| Crystal | Symmetry | System | Theory | Average DOS within approximately ±0.4 eV of the Fermi level [states/eV per atom] | Near-EF spin polarization [%] | net magnetic moment of the simulation cell (spin only) [μB] | Largest local spin magnetic moment μ_spin [μB] |
|---|---|---|---|---|---|---|---|
| CoMgK₂H₆ | P3̄ | neutral native potassium interstitial, 30-atom cell | r²SCAN+rVV10 | 0.121 | 99.08 | 4 | 0.946 |